Simulation summary

antimony trisulfide (Sb2S3), nanosheet, uniaxial strain of -2% in the sheet plane, transverse to the shortest primitive vector; DFT-LDA; conduction-band effective mass: 0.19 m_e
CuC5N3H4S in P21, at 4 GPa; PBE+D3 (remark: doubtful); conduction-band effective mass: 2.79 m_e
tungsten disulfide (WS2) in P63/mmc, hexagonal; GFN1-xTB (tight binding) (remark: doubtful); conduction-band effective mass: 0.87 m_e
ScBi2FeO6 in R3, rhombohedral, (0001) biaxial strain, ε∥ = +2%, ε⊥ = 0; PBEsol+U (remark: doubtful); conduction-band effective mass: 3.20 m_e